Calculated properties

Formula  System  Functional  Remark  Minimum Zr–O bond length [Å]  d_max(Zr–O) [Å]  r(Zr_surf–O_ads) [Å]
hydroxylated monoclinic ZrO₂(1̄11) surface (4.5 bridging OH/nm²)  surface Zr atom (bonded to 6 O, and to O of the adsorbate; 1.7 Å below the adsorbate-free surface's top heavy atom) beside intact adsorbed MeOH, surface coverage 0.75 nm⁻²  r2SCAN+rVV10  a bond of the surface opens  2.08  2.24  2.23